Within DFT-PBEsol, cubic VFe2Al in Fm-3m (-4.5% [001] uniaxial strain, lateral dimensions fixed) is found to have a strain energy of 35.13 meV per atom and a uniaxial stress σ (positive in tension) of -23.57 GPa.

rhombohedral MgAl2S2Se2 in R-3m (biaxial ε∥ = -2.4%, (0001) plane) was studied in MACE-MPA-0+D3(BJ) (machine-learned potential), where its strain energy equals 10.08 meV per atom and its mean in-plane normal stress in the tension-positive convention equals -3.169 GPa.

Within PET-OMat-S (machine-learned potential), tetragonal MnFe2Pd4Ni5 in P4mm (-3.6% equibiaxial strain in (110), other strain components zero) is found to have a strain energy of 36.39 meV per atom and a mean in-plane normal stress in the tension-positive convention of -14.87 GPa.

tetragonal Pb2ZrNbO6 in P4/mmm (-2.25% uniaxial deformation along [001]) was studied in DFT-PBE (remark: doubtful), where its strain energy equals 6.052 meV per atom.

Within DFT-PBE, trigonal LaLuO2S in P3m1 (biaxial ε∥ = -0.75%, (0001) plane) is found to have a strain energy of 1.124 meV per atom and a mean in-plane normal stress in the tension-positive convention of -1.037 GPa.

monoclinic ordered Mg0.25Zn0.75O in Cc (-3% equibiaxial strain in (001), other strain components zero) was studied in PET-OMat-S (machine-learned potential), where its strain energy equals 20.14 meV per atom and its mean in-plane normal stress in the tension-positive convention equals -9.179 GPa.

Within DFT-PBE, cuprite (Cu2O) (+1.5% uniaxial deformation along [001]) is found to have a strain energy of 0.178 meV per atom and a uniaxial stress σ (positive in tension) of 0.373 GPa.

Within DFT-PBE, high-temperature clinoenstatite (MgSiO3) in C2/c (+1% equibiaxial strain in (010), other strain components zero) is found to have a strain energy of 1.561 meV per atom and a mean in-plane normal stress in the tension-positive convention of 2.686 GPa.

Within SevenNet-0 (machine-learned potential), La3TiAl2O9 in Cmmm (+1.6% biaxial strain in the (001) plane, other dimensions held) is found to have a strain energy of 6.911 meV per atom and a mean in-plane normal stress in the tension-positive convention of 5.794 GPa.

Within DFT-PBEsol, Y3Ge6N11 in P4bm (+1.5% biaxial strain in the (001) plane, other dimensions held) (remark: doubtful) is found to have a strain energy of 3.551 meV per atom.

Within MACE-MPA-0 (machine-learned potential), Nb2CAs MAX phase in P63/mmc (-1.5% biaxial strain in the (0001) plane) is found to have a strain energy of 5.394 meV per atom and a mean in-plane normal stress in the tension-positive convention of -3.937 GPa.

Within DFT-PBE, paratellurite (TeO2) (+1.6% equibiaxial strain in (001), other strain components zero) is found to have a strain energy of 1.106 meV per atom and a mean in-plane normal stress in the tension-positive convention of 0.976 GPa.

Cs2LiIrC6N6 in Fm-3m (+1.2% biaxial strain in the (001) plane) was studied in DFT-PBEsol, where its strain energy equals 0.686 meV per atom and its mean in-plane normal stress in the tension-positive convention equals 0.599 GPa.

Within PET-MAD-S 1.6 (machine-learned potential), orthorhombic In4O4SSe in Pmmm (+2% equibiaxial strain in (001), other strain components zero) is found to have a strain energy of 10.87 meV per atom and a mean in-plane normal stress in the tension-positive convention of 4.812 GPa.

Within DFT (r2SCAN), cubic ordered Ba0.5Sr0.5Zr0.5Ti0.5O3 in F-43m (biaxial ε∥ = -1%, (001) plane) is found to have a strain energy of 3.456 meV per atom and a mean in-plane normal stress in the tension-positive convention of -3.897 GPa.

Ta3Nb3Br16 in Cm (+0.5% biaxial strain in the (001) plane) was studied in PBE+D3(BJ), where its strain energy equals 0.420 meV per atom and its mean in-plane normal stress in the tension-positive convention equals 0.620 GPa.